DFT results

Within r²SCAN+U, CaMn3O12V4 [C2/m, no. 12] is found to have a field gradient Vzz (Ca) of -0.54 ×10²¹ V/m², a field gradient's asymmetry (Ca) of 0.58, a quadrupole coupling size (Ca) of 0.533 MHz and a highest NQR line (Ca) of 0.110 MHz.
As2La6Sb3Te [C2/m, no. 12] was studied in r²SCAN+rVV10, where its resistivity times mean free path along worst axis equals 60.5 ×10⁻¹⁶ Ω m².
Within r2SCAN, CaCo4Sn12 [Im-3, no. 204] is found to have a calculated band gap with spin-orbit coupling of 0.00 eV.
Within r2SCAN, KLiS3Ti [C2/c, no. 15] is found to have an energy of formation of -1.58 eV/atom.